First-principles data

compound; case; method; remark; isotropic ¹⁷O hyperfine coupling [MHz]; principal ¹⁷O hyperfine value (smallest in size) [MHz]; principal ¹⁷O hyperfine value (middle in size) [MHz]; principal ¹⁷O hyperfine value (largest in size) [MHz]
amorphous In-Zn oxide (In:Zn = 5:1); "O atom (neighbours In at 2.13 Å (which has 5 O), In at 2.13 Å (6 O), In at 2.17 Å (4 O), Zn at 2.21 Å (5 O); 2.9 Å from the defect) at an O vacancy with one H 2.3 Å away (charge 0; as H on metal; the missing O was bonded to 3 In; the metals nearest to the vacant site are In at 1.9 Å, In at 2.1 Å, In at 2.2 Å, In at 2.9 Å and In at 3.3 Å)"; HSE06 on r2SCAN geometries; "not checked against measurements; a learned potential made the glass; it may ionize in a larger cell; this form is never the stable one in HSE06"; -44.4; -35.2; -35.8; -62.2
reduced-density amorphous InGaZnO4 (ρ = 4.75 g cm⁻³); "O atom (neighbours Ga at 1.85 Å (which has 4 O), In at 2.20 Å (4 O), In at 2.22 Å (5 O), In at 2.32 Å (4 O); 2.76 Å from the defect) at an O vacancy with one H 3.1 Å away (charge 0; as H on metal; the missing O was bonded to 1 In, 1 Ga and 1 Zn; the metals nearest to the vacant site are In at 1.7 Å, Zn at 2.2 Å, Zn at 3.2 Å, In at 3.4 Å and Ga at 3.4 Å)"; LAK on r2SCAN geometries; "not checked against measurements; a learned potential made the glass; this form is never the stable one in HSE06"; -54.7; -46.2; -46.7; -71.4
amorphous InGaZnO_x (In/Ga/Zn molar ratio 4/2/3); "O atom (neighbours Ga at 1.87 Å (which has 4 O), Ga at 1.88 Å (2 O), Zn at 1.98 Å (4 O); 2.81 Å from the defect) at an O vacancy with one H 2.8 Å away (charge 0; as H on metal; the missing O was bonded to 2 In and 1 Ga; the metals nearest to the vacant site are Ga at 1.8 Å, Ga at 2.3 Å, In at 2.4 Å, Zn at 2.5 Å and In at 2.9 Å)"; HSE06 on r2SCAN geometries; "not checked against measurements; a learned potential made the glass; it may ionize in a larger cell; this form is never the stable one in HSE06"; -55.6; -46.4; -47.0; -73.4
amorphous GaZnO_x (Ga/Zn = 1/5); "O atom (neighbours Ga at 1.83 Å (which has 3 O), Zn at 1.95 Å (4 O), Zn at 1.99 Å (4 O); 2.48 Å from the defect) at an O vacancy holding one H (charge 0; as H on metal; the missing O was bonded to 1 Ga and 2 Zn; nearest metals Zn at 1.8 Å, Zn at 2.1 Å, Zn at 2.7 Å, Ga at 2.7 Å and Zn at 2.8 Å)"; LAK on r2SCAN geometries; "not checked against measurements; a learned potential made the glass; this form is never the stable one in HSE06"; -88.0; -66.0; -67.0; -132
amorphous InGaZnO_x (In/Ga/Zn molar ratio 1/1/2); "O atom (neighbours Zn at 1.98 Å (which has 5 O), Zn at 2.03 Å (3 O), Ga at 2.05 Å (5 O), In at 2.09 Å (4 O); 2.38 Å from the defect) at an O vacancy with one H 4.7 Å away (charge 0; as H on metal; the missing O was bonded to 1 In and 2 Zn; the metals nearest to the vacant site are In at 1.6 Å, Zn at 2.2 Å, Zn at 2.4 Å, Zn at 3.1 Å and Ga at 3.4 Å)"; LAK on r2SCAN geometries; "not checked against measurements; a learned potential made the glass; it may ionize in a larger cell; this form is never the stable one in HSE06"; -49.6; -34.8; -35.2; -78.8
amorphous InGaZnO_x (In/Ga/Zn molar ratio 3/1/2); "O atom (neighbours Ga at 1.90 Å (which has 4 O), Zn at 1.94 Å (4 O), Ga at 2.13 Å (5 O), Ga at 2.30 Å (4 O); 2.84 Å from the defect) at an O vacancy with one H 2.7 Å away (charge 0; as H on metal; the missing O was bonded to 1 In, 1 Ga and 2 Zn; the metals nearest to the vacant site are Ga at 1.7 Å, In at 2.0 Å, Zn at 2.8 Å, Zn at 3.0 Å and Zn at 3.0 Å)"; HSE06 on r2SCAN geometries; "not checked against measurements; a learned potential made the glass; it may ionize in a larger cell; this form is never the stable one in HSE06"; -33.3; -22.4; -22.5; -55.1
amorphous Ga-Zn oxide (Ga:Zn = 1:1); "O atom (neighbours Ga at 1.90 Å (which has 4 O), Zn at 1.99 Å (3 O), Zn at 2.02 Å (4 O), Zn at 2.12 Å (4 O); 3.71 Å from the defect) at an O vacancy holding one H (charge 0; as H on metal; the missing O was bonded to 2 Ga and 1 Zn; nearest metals Ga at 1.7 Å, Ga at 1.9 Å, Zn at 2.3 Å, Zn at 3.0 Å and Zn at 3.3 Å)"; HSE06 on r2SCAN geometries; "not checked against measurements; a learned potential made the glass; it may ionize in a larger cell; this form is never the stable one in HSE06"; -38.1; -34.1; -34.2; -46.0
amorphous Ga2O3; "O atom (neighbours Ga at 1.83 Å (which has 5 O), Ga at 1.83 Å (4 O), Ga at 1.93 Å (4 O); 2.93 Å from the defect) at an O vacancy holding one H (charge 0; as H on metal; the missing O was bonded to 3 Ga; nearest metals Ga at 1.6 Å, Ga at 1.8 Å, Ga at 2.3 Å, Ga at 3.3 Å and Ga at 3.7 Å)"; HSE06 on r2SCAN geometries; "not checked against measurements; a learned potential made the glass; this form is never the stable one in HSE06"; -102; -93.0; -94.0; -118
amorphous InGaO_x (In/Ga = 1/5); "O atom (neighbours Ga at 1.92 Å (which has 3 O), In at 2.13 Å (6 O); H at 0.982 Å; 0.98 Å from the defect) at an O vacancy with one H 3.1 Å away (charge 0; as a hydroxyl; the missing O was bonded to 1 In and 2 Ga; the metals nearest to the vacant site are Ga at 1.5 Å, Ga at 1.5 Å, Ga at 3.0 Å, In at 3.0 Å and In at 3.4 Å)"; r2SCAN; "not checked against measurements; a learned potential made the glass; this form is never the stable one in HSE06"; -51.0; -37.6; -37.7; -77.5
amorphous In-Ga-Zn oxide (In:Ga:Zn = 4:1:1); "O atom (neighbours In at 2.11 Å (which has 5 O), In at 2.15 Å (5 O), In at 2.19 Å (6 O); 2.65 Å from the defect) at an O vacancy with one H 2.0 Å away (charge 0; as H on metal; the missing O was bonded to 3 In and 1 Zn; the metals nearest to the vacant site are In at 1.9 Å, Ga at 1.9 Å, In at 2.5 Å, In at 3.0 Å and Zn at 3.0 Å)"; r2SCAN; "not checked against measurements; a learned potential made the glass; the structure isn't a minimum in HSE06; it may ionize in a larger cell; this form is never the stable one in HSE06"; -35.0; -21.2; -21.4; -62.2
amorphous InGaZnO_x (In/Ga/Zn molar ratio 3/1/1); "O atom (neighbours In at 2.12 Å (which has 5 O), In at 2.21 Å (4 O), In at 2.23 Å (6 O), In at 2.24 Å (6 O); 2.43 Å from the defect) at an O vacancy with one H 3.0 Å away (charge 0; as H on metal; the missing O was bonded to 2 In, 1 Ga and 1 Zn; the metals nearest to the vacant site are In at 2.0 Å, In at 2.1 Å, In at 2.5 Å, Zn at 2.6 Å and Ga at 3.2 Å)"; HSE06 on r2SCAN geometries; "not checked against measurements; a learned potential made the glass; this form is never the stable one in HSE06"; -61.3; -48.0; -48.1; -87.8
amorphous InGaZnO_x (In/Ga/Zn molar ratio 2/3/1); "O atom (neighbours Ga at 1.87 Å (which has 4 O), In at 2.09 Å (4 O), In at 2.14 Å (5 O); 2.57 Å from the defect) at an O vacancy with one H 3.3 Å away (charge 0; as H on metal; the missing O was bonded to 2 In, 1 Ga and 1 Zn; the metals nearest to the vacant site are In at 1.9 Å, In at 2.0 Å, In at 2.6 Å, In at 2.8 Å and Ga at 3.4 Å)"; HSE06 on r2SCAN geometries; "not checked against measurements; a learned potential made the glass; this form is never the stable one in HSE06"; -64.8; -50.4; -50.5; -93.4